Compound, Symmetry, System, Functional, Remark, Result
Zn substituting for Sc at the Σ5 (310)[001] symmetric tilt grain boundary in L12 Al3Sc, -, 0.95 solute atoms per nm², RPBE, not checked against measurements, "segregation energy at the most favorable site relative to the corresponding bulk Al₃Sc site, negative if segregating -0.87 eV"
CH₃O on PF₃-precovered Rh(111) (3.0 PF₃/nm²), -, 1.01 nm² cell, rev-vdW-DF2, -, adsorbate net charge from Bader charge analysis -0.37 e; adsorption-induced work function shift Δφ -0.39 eV; highest harmonic vibrational frequency of the adsorbate 3031 cm-1
amorphous In-Ga-Zn-O (In:Ga:Zn = 4:1:1), -, "In atom (bonded to 6 O; 2.55 Å from the defect) at interstitial H (charge +1; as a hydroxyl; nearest metals In at 2.5 Å, Zn at 2.5 Å, In at 2.6 Å, In at 2.8 Å and In at 3.0 Å)", r2SCAN, "not checked against measurements; a learned potential made the glass; without the cell's charged background, about 0.2 eV higher per unit of positive charge; with the core hole its sign may differ", initial-state In 1s core-level shift (CLS) from the mean In binding energy in the defect-free film 0.12 eV; initial-state In 1s core-level binding energy shift relative to the same atom in the defect-free structure 0.35 eV
In on Hf's site near the interface of amorphous HfO2 on amorphous In3GaZn2O8, -, "2.1 Å into the amorphous HfO2 from interface 1, at a site bonded to 8 O, Fermi level at the VBM of amorphous In3GaZn2O8, against tetragonal In and hcp Hf", HSE06, one site in one model; a hybrid's energy for a metal is a doubtful reference; not checked against measurements, formation energy of the +1 charge state 6.81 eV; formation energy of the 0 charge state 8.06 eV; formation energy of the -1 charge state 8.76 eV
reactant-side complex in the gas-phase protolytic ligand exchange ZrF₄ + (CH₃)₃CNH₂ → Zr((CH₃)₃CNH)F₃ + HF, -, singlet, r2SCAN-D4//ωB97X-D3(BJ), not checked against measurements, "H_rel (298 K, separated reactants as zero) -102.2 kJ mol⁻¹"
"wz-ZnO with Ga and compensating vacancies on 12.5% and 6.25% of the cation lattice sites, respectively", -, "stress-free, one quasi-random Zn39Ga6O48 cell, single domain", HSE06, not checked against measurements, "piezoelectric constant e33 1.16 C m⁻²; piezoelectric constant e31 -0.41 C m⁻²; piezoelectric constant e15 -0.38 C m⁻²; e31,f -0.96 C m⁻²"
inverse spinel Zn₂SnO₄, P4₁22, "Ba dopant on a Sn site (Ba_Sn), with the pure elements as reservoirs", rev-vdW-DF2 with HSE06 band edges, not converged with the cell's size; not checked against measurements, midgap formation energy 3.26 eV; favored charge state for the Fermi level at the gap center -1 e
Si-for-C substitution in the near-interface region of the SiO₂/4H-SiC(112̄0) stack, -, "3.8 Å into the 4H-SiC from interface 1, at a site bonded to 4 Si", r2SCAN, one site in one model; the same calculation in HSE06 missed its lab check, "ε(+1/0) − E_VBM, 4H-SiC 0.05 eV"
amorphous indium-gallium oxide (1:2 In:Ga), -, "O atom (bonded to 1 In and 2 Ga; 3.92 Å from the defect) at an O vacancy holding two H (charge 0; as two H on metals; the missing O was bonded to 2 In and 1 Ga; nearest metals Ga at 1.9 Å, Ga at 2.7 Å, In at 2.9 Å, Ga at 3.2 Å and In at 3.3 Å)", LAK on r2SCAN geometries, "such values missed their lab check; a learned potential made the glass; the sign means little, as η is near 1", ¹⁷O QCC (C_Q) 2.43 MHz
α-cristobalite SiO2(101) with 4.9 single silanols per nm², -, "band of the O-H stretch of weakly hydrogen-bonded OH bonded to Si (the lower in wavenumber of 2 such; 2 modes per cell) at the reacting site before the step O-HfCl3* + Me2NNH2 → O-HfCl2(NHNMe2)* + HCl (earlier: HfCl4 binds at O-H and loses Cl as HCl), 1.6 nm² cell", PBEsol, not checked against measurements, out-of-plane IR intensity per cell 32 km/mol
an extra Re atom in amorphous Zr41Si11N48, -, "relaxed from the largest voids, mean over sites", PBEsol on r2SCAN geometries, the same calculation in r2SCAN missed its lab check; a learned potential made the glass; some hops don't start from their lowest state; single hops understate the barrier to diffusion, smallest single-jump activation barrier 1.29 eV; solution energy at the transition state of the lowest-barrier hop (bulk Re reference) 2.67 eV
rhombohedral LaAlO3, R-3c, "Co on Al's site, in its lowest form at each charge", DD-r2SCAN, "rough, as the host's stress is far from linear; not checked against measurements", "Ω_rel at q = 0 0.7 Å^3; dE_f/dε for biaxial strain in the (001) plane, tension positive, q = 0 -21 meV/%; strain derivative of the defect formation energy under uniaxial tension along [100], charge state 0 -5 meV/%"
beta-Ga2O3, C2/m, "Ca on Ga's site next to Sn on Ga's site, charge +1, spin 1/2, on the Ga site with 6 O at a mean 2.00 Å and the Ga site with 6 O at a mean 2.00 Å, about C1 symmetry, nucleus: Ga with 6 O at 1.94 to 2.08 Å, 4.38 Å from the atom with the most spin", PBEsol on HSE06 geometries, -, CQ(⁶⁹Ga) 11.0 MHz; local spin population from Voronoi analysis 0.000 electrons
HfSiO₄, I4₁/amd, "Ti-Al pair (Ti_Hf–Al_Si), charge +2, spin 3/2, about C1 symmetry, nucleus: Ti with 7 O at 1.93 to 2.30 Å, part of the defect, 4.64 Å from the atom with the most spin", DD-PBE0 on HSE06 geometries, "not checked against measurements; the sign means little, as η is near 1", CQ(⁴⁷Ti) -35.3 MHz
monoclinic ZrO₂, -, "Nb-La pair (Nb_Zr–La_Zr), charge -1, spin 1/2, about C1 symmetry, nucleus: La with 7 O at 2.27 to 2.45 Å, part of the defect, 3.37 Å from the atom with the most spin", HSE06, hardly checked against measurements for such a metal; the isotropic part lacks core polarization, principal ¹³⁹La hyperfine coupling of smallest magnitude 1.73 MHz; intermediate-magnitude principal value of the ¹³⁹La hyperfine tensor 2.04 MHz; ¹³⁹La A-tensor principal component (largest in magnitude) 3.65 MHz
the aqueous cleavage of the Si-H bond of Si(SiH3)3-H (a cluster model of silicon) by OH⁻, -, "no further explicit waters, etchant at 1 mol/L, associative path", ωB97M-V/SMD//B3LYP-D4, this method missed its lab check; with so few waters the barrier may be far off, Gibbs free energy barrier at 25 °C (largest rise from the reactants or any preceding minimum) 46.0 kJ mol⁻¹; log10 of the Eyring rate constant per bond (s⁻¹) at 25 °C and 1 M etchant 4.7
Al, Fm3̄m, "Mo-N pair (Mo on Al's site and interstitial N), 108-site supercell, 4.29 Å apart, sharing 1 host neighbour, N beside 4 Al", PBEsol on rescaled r2SCAN geometries, "not checked against measurements; the interaction reaches far, so further shells and periodic images may matter; may not be converged with the k-mesh", Eb (positive if bound) 0.106 eV
gaseous hfac, -, name: the neutral radical of the hexafluoroacetylacetonato ligand, G0W0@ωB97X-D3(BJ)//ωB97X-D3(BJ), not checked against measurements, "BE of occupied level 19 (levels counted from the highest, degeneracies grouped) 21.6 eV; BE of occupied level 20 (levels counted from the highest, degeneracies grouped) 22.6 eV; BE of occupied level 21 (levels counted from the highest, degeneracies grouped) 24.5 eV; BE of occupied level 22 (levels counted from the highest, degeneracies grouped) 25.3 eV; BE of occupied level 23 (levels counted from the highest, degeneracies grouped) 26.3 eV; BE of occupied level 24 (levels counted from the highest, degeneracies grouped) 26.9 eV"
anatase (TiO₂), -, "Mg dopant on a Ti site (Mg_Ti), net spin 1 μB at charge +1 and 0 μB at charge 0", DD-r2SCAN, the same atoms are lower as another defect; the host also self-traps holes; such values missed their lab check, vertical photoionization energy for hole emission from charge state +1 2.59 eV
rs-ZnO with 8.33 cation% Na and 8.33 cation% Y, -, "stress-free, one quasi-random Zn40Na4Y4O48 cell", r2SCAN+rVV10, not checked against measurements, unit-cell edge length a 4.333 Å
the reaction MoOCl4* → MoOCl3* + Cl* on Si-terminated tetragonal MoSi2(112) precovered with 6.5 Cl per nm², -, 1.24 nm² cell, rev-vdW-DF2, "this method missed its lab check on clean surfaces' barriers; the saddle has no imaginary mode on a rigid slab; the surface itself rearranges; the layer rearranges into a higher form than its reference, and a lower one may exist; may include a further rebuilding of the surface; any barrier to entering the layer is left out", apparent activation energy relative to the gas-phase reactant -0.48 eV
"Li-substituted CdTe (F-43m, 3.12% Li occupancy on the Cd site, 4.5×10²⁰ cm⁻³)", -, "periodic array of neutral dopants, at the undoped r2SCAN+rVV10 lattice, no spin-orbit coupling", LAK on r2SCAN geometries, not checked against measurements, calculated band gap of the pristine host 1.410 eV
wurtzite ZnO, P6₃mc, "Co dopant on a Zn site (Co_Zn), neutral, 3 unpaired electrons, 1e20 defects/cm³", PBEsol (partly with r2SCAN force constants) + T-matrix and Boltzmann transport, the same calculation in r2SCAN missed its lab check; leaves out scattering by the defect's spin or reorientation; the change in the bonds probably reaches beyond the atoms calculated; sensitive to a small gap between the defect's levels, average phonon-defect scattering rate at 1.5 THz 0.22 ns⁻¹; average phonon-defect scattering rate at 2 THz 0.84 ns⁻¹; average phonon-defect scattering rate at 3 THz 6.6 ns⁻¹; average phonon-defect scattering rate at 4 THz 6.2 ns⁻¹
amorphous In-Zn oxide (In:Zn = 1:2), -, "O atom (bonded to 2 In and 2 Zn; 3.56 Å from the defect) at an O vacancy holding two H (charge +2; as one H on metal and a hydroxyl; the missing O was bonded to 2 In and 2 Zn; nearest metals Zn at 1.9 Å, In at 2.4 Å, Zn at 2.7 Å, In at 2.7 Å and Zn at 3.1 Å)", r2SCAN, "not checked against measurements; a learned potential made the glass; without the cell's charged background, about 0.2 eV higher per unit of positive charge; with the core hole its sign may differ", initial-state O 1s core-level shift (CLS) from the mean O binding energy in the defect-free film 0.24 eV; initial-state O 1s core-level binding energy shift relative to the same atom in the defect-free structure 0.29 eV